Computed values

CaAl2ZrO6 [Imm2] by SevenNet-0 (machine-learned potential) -> E_f -3.1 eV/atom
CO₂ [P3₂21] by SevenNet-l3i5 (machine-learned potential) -> E_f -0.7 eV/atom